First-principles data

[r²SCAN+rVV10] C13H13NO3S (#2): energy above hull = 222 meV/atom, cohesive energy = 4.93 eV/atom, density = 1.50 g/cm³
[r²SCAN+U+rVV10] Cl4F2Rb2W (#12): hole mass (at 2° from a) = 6.0 m_e, hole mass (along b) = 15 m_e
[r²SCAN+U] CrInO6Ta (#102): Curie temperature = 20 K, mean field temperature = 27 K, Curie Weiss temperature = 27 K, magnon bandwidth = 12 meV, spin wave stiffness = 30 meV Å², exchange stiffness = 0.23 pJ/m
[r2SCAN meta-GGA] CoFeGa2Rh4 (#123): log moment slope with log volume = 0.25, hydrostatic bulk modulus = 218 GPa